DFT results

Q: What does r²SCAN+rVV10 with HSE06 band edges give for Ca₃SiO(110) with a Na₂O(111) overlayer?
A: The valence band offset Ev(Na₂O) − Ev(Ca₃SiO) is -2.87 eV and the conduction band offset Ec(Na₂O) − Ec(Ca₃SiO) is 0.172 eV.

Task: estimate the r²SCAN+rVV10 result for the YAlO₃(110)/rhombohedral LaAlO₃(0001) interface, fit 3.
Answer: work of separation per unit area 3.98 J/m^2, minimum interfacial distance 1.88 angstrom and interface dipole potential 0.464 eV

Q: What does r²SCAN+rVV10 give for the Sc₅Si₃(101̄0)/HgCdO₂(111̄) interface (remark: this method failed a lab check: work of separation)?
A: The work of separation per unit area is 4.88 J/m^2.

Task: estimate the r²SCAN+rVV10 with HSE06 band edges result for Zn₂SnO₄(011) [spinel (111)] with a monoclinic Al₂O₃(100) overlayer.
Answer: conduction band offset Ec(Al₂O₃) − Ec(Zn₂SnO₄) 3.88 eV

Q: What does r²SCAN+rVV10 give for the LaSn₃(110)/LiF(100) interface?
A: The minimum interfacial distance is 2.61 angstrom and the interface dipole potential is 1.24 eV.

Task: estimate the r²SCAN+rVV10 result for P-6m2 WC(10-11) on P63/mmc WB2(10-12).
Answer: work of separation per unit area 4.77 J/m^2, minimum interfacial distance 2.06 angstrom and work function of WC minus that of WB₂ -0.633 eV

Task: estimate the r2SCAN result for tristrontium aluminate (I4/mmm).
Answer: density 4.83 g/cm3, formation energy with respect to competing phases 43 meV per atom and crystal binding energy relative to isolated atoms 5.86 eV/atom

Task: estimate the r²SCAN+rVV10 with HSE06 band edges result for a film of Pt₆Si₅(001) on LiCl(100) (remark: this method failed a lab check: a barrier's change between two metals on one substrate).
Answer: n-type barrier height 3.87 eV and p-type barrier height 4.03 eV

Task: estimate the r2SCAN result for Mg2ZnSeS2 (Cmc21).
Answer: density 3.13 g/cm3, formation energy with respect to competing phases 36 meV per atom and crystal binding energy relative to isolated atoms 3.59 eV/atom

Q: What does r2SCAN give for calcium tetrafluoroborate (I4₁/acd)?
A: The magnetic moment per atom is 0.0 μB per atom.

Task: estimate the r²SCAN+rVV10 with HSE06 band edges result for P21/m MoTe2(001) on Pnma SnSe(100) (remark: this method failed a lab check: a barrier's change between two metals on one substrate).
Answer: n-type barrier height 0.890 eV and p-type barrier height 0.0926 eV

Task: estimate the r2SCAN result for the titanium rhenium nitride Ti₂ReN (R3̄m).
Answer: cell volume per atom 13 Å³/atom

Task: estimate the r²SCAN+rVV10 result for Sc5Ti6B10C6 (P-3m1).
Answer: r2SCAN+rVV10 work of adhesion Wad with Cu(001) 4.14 J/m^2

Q: What does r²SCAN+rVV10 give for Pbam Ru5Si3(010) on Fm-3m MgO(100)?
A: The minimum interfacial distance is 1.83 angstrom and the interface dipole potential is 1.84 eV.

Task: estimate the r²SCAN+rVV10 result for R-3m ScAlCO(01-12) on P42/mnm SnO2(110).
Answer: work of separation per unit area 1.48 J/m^2, minimum interfacial distance 1.78 angstrom and interface dipole potential -2.18 eV

Task: estimate the r²SCAN+rVV10 with HSE06 band edges result for CoF₂(100) with a cubic ZnS(110) overlayer.
Answer: valence band offset Ev(ZnS) − Ev(CoF₂) 1.03 eV and conduction band offset Ec(ZnS) − Ec(CoF₂) -0.537 eV

Task: estimate the r²SCAN+rVV10 with HSE06 band edges result for PbS(100) with a KCl(100) overlayer, fit 2.
Answer: valence band offset Ev(KCl) − Ev(PbS) -2.78 eV and conduction band offset Ec(KCl) − Ec(PbS) 3.37 eV

Task: estimate the r2SCAN result for Hf₄C₃N (R3̄m).
Answer: density 12.89 g/cm3, formation energy with respect to competing phases 8 meV per atom, crystal binding energy relative to isolated atoms 7.98 eV/atom and electronic DOS g(EF) 0.14 per eV per atom

Q: What does r²SCAN+rVV10 give for the CdTe(110)/YPtSb(110) interface?
A: The work of separation per unit area is 1.33 J/m^2, the minimum interfacial distance is 2.79 angstrom and the interface dipole potential is 0.234 eV.

Task: estimate the r²SCAN+rVV10 with HSE06 band edges result for a bilayer with GaGeTe on top of SbI₃ (remark: this method failed a lab check: barrier for holes).
Answer: valence band offset Ev(SbI₃) − Ev(GaGeTe) -1.12 eV

Task: estimate the r²SCAN+rVV10 result for Pm-3m TmIn3(110) on F-43m ZnS(110) (remark: this method failed a lab check: work of separation).
Answer: work of separation per unit area 1.04 J/m^2

Task: estimate the r²SCAN+rVV10 result for the NbC(100)/AuSn(101̄1) interface.
Answer: minimum interfacial distance 2.15 angstrom

Q: What does r²SCAN+rVV10 give for gamma-titanium aluminide (partner: sapphire(0001))?
A: The Wad on sapphire(0001) (r²SCAN+rVV10) is 1.52 J/m^2.

Q: What does r²SCAN+rVV10 with HSE06 band edges give for a film of MnAs(101̄0) on Sb₂S₃(100) (remark: this method failed a lab check: a barrier's change between two metals on one substrate)?
A: The n-type barrier height is 0.389 eV and the p-type barrier height is 1.40 eV.

Q: What does HSE06 with spin–orbit coupling give for a CdSe/CdTe₀.₂₅Se₀.₇₅ heterostructure, coherently strained to (001)-oriented ZnTe?
A: The conduction band offset Ec(CdSe₀.₇₅Te₀.₂₅) − Ec(CdSe) is 0.100 eV, the valence band offset Ev(CdSe) − Ev(CdSe₀.₇₅Te₀.₂₅) is -0.345 eV, the computed bandgap of CdSe is 1.38 eV and the computed bandgap of CdTe0.25Se0.75 is 1.14 eV.

Task: estimate the r²SCAN+rVV10 with HSE06 band edges result for I-42d CuAlSe2(110) on I-42d CuGaS2(110).
Answer: valence band offset Ev(CuAlSe₂) − Ev(CuGaS₂) 0.139 eV and conduction band offset Ec(CuAlSe₂) − Ec(CuGaS₂) 0.265 eV

Task: estimate the r²SCAN+rVV10 with HSE06 band edges result for Fe(110) on MgCO₃(101̄4).
Answer: n-type barrier height 2.53 eV

Task: estimate the r2SCAN result for the (2 1 0) facet of scandium rhodium silicide ScRh₄Si₂ (Pnma).
Answer: surface energy 2.0 J/m^2

Q: What does HSE06 with spin–orbit coupling give for In0.25Ga0.75N/GaN on In0.25Ga0.75N(0001) (remark: this method failed a lab check: barrier for holes)?
A: The valence band offset Ev(In₀.₂₅Ga₀.₇₅N) − Ev(GaN) is 0.0796 eV.

Task: estimate the r²SCAN+rVV10 result for Pm-3m TiIr3(100) on Pm-3m SrTiO3(100).
Answer: minimum interfacial distance 2.03 angstrom and interface dipole potential 0.831 eV

Task: estimate the r2SCAN result for Mg₂Zn₂InNS₄ (Pca2₁).
Answer: cell volume per atom 20 Å³/atom

Q: What does r²SCAN+rVV10 with HSE06 band edges give for AlInP₂(100) [zincblende (110)] with a MgO(100) overlayer, fit 2?
A: The valence band offset Ev(MgO) − Ev(AlInP₂) is -1.86 eV and the conduction band offset Ec(MgO) − Ec(AlInP₂) is 2.65 eV.